[SevenNet-0 (machine-learned potential)] monoclinic Ge₁₁Sn [Cm]: formation energy per atom = 0.0 eV per atom
[WC] cubic ordered CsCl₀.₅Br₀.₅ [Fm3̄m]: frequency of the lowest Γ-point optical mode (negative values denote imaginary frequencies) = 66.20 1/cm
[MACE-MPA-0 (machine-learned potential)] cubic LiBa₂ReO₆ [Fm3̄m], using the LiSr₂ReO₆ cell parameters: polycrystalline longitudinal sound velocity = 5.394 km/s, S-wave velocity of the polycrystalline material = 2.792 km/s, Debye temperature from elastic wave velocities = 401.0 K
[PBE+D3(BJ)] tetragonal ordered Mg₀.₅Hg₀.₅Br₂ [P4̄m2]: calculated density = 4.677 g cm⁻³, average nearest-neighbor distance = 2.592 Å, average of the 2 shortest interatomic distances from the Br site = 2.592 Å
[PBEsol] monoclinic Ga₄Al₂SbPAs₄ [C2], +2% (001) biaxial strain: hole effective mass (harmonic mean over directions) = 0.090 m_e, strain energy = 5.852 meV/atom, avg. in-plane stress (+ = tension) = 2.034 GPa
[revTPSS] rhombohedral ordered Ge₀.₁₂₅Si₀.₈₇₅ [R3m]: CBM effective mass = 0.26 m_e
[r2SCAN] orthorhombic BaZrTi₂O₇ [Imma]: lattice constant a = 6.930 Å, lattice constant b = 7.389 Å, cell length c = 10.61 Å, calculated density = 5.333 g cm⁻³, average nearest-neighbor distance = 2.018 Å
[r2SCAN] chalcopyrite ZnGeAs2 [I-42d]: theoretical energy band gap = 0.6 eV [experimental value: band gap 1.15 eV (chalcopyrite, at Γ)]